DFT results

## O3-type CrNaS2 (R-3m)
r²SCAN results
remark: the magnetic order is undecided
net spin moment: 0.75 μB per atom